{"formula": "BiGaO3", "sg": "Pcca", "xc": "phonons at Γ and the response to a field (r2SCAN)", "effective polar optical phonon energy [meV]": 46}
{"formula": "Ga2GeTe", "sg": "I-42d", "case": "temperature: 900, carriers: electrons, doping: 19", "xc": "DFT (r2SCAN)", "effective polar optical phonon energy [meV]": 22, "longitudinal elastic stiffness given to AMSET [GPa]": 98}